Simulation summary

Task: estimate the r²SCAN result for decohesion at a (100) layer of sulfur atoms substituting for nitrogen in cubic TiN (space group Fm-3m) (2.79 S/nm² (1 per 4 in-plane primitive cells), charge-neutral cell, cleaved between planes 2.12 Å apart, Ti and N in the outermost layer of both faces) (remark: not checked against measurements).
Answer: relaxed ΔW_sep per S atom (bulk-to-surface E_seg, negative if embrittling) -3.56 eV, change in relaxed work of separation ΔW_sep/W_sep,0 relative to the pure crystal -53.9 % and relaxed W_sep (total for the two surfaces) 1.363 J m-2